Computed values

compound  system  theory  theoretical minimum direct band gap [eV]
As6SSe4Te4  freestanding sheet  LAK  1.389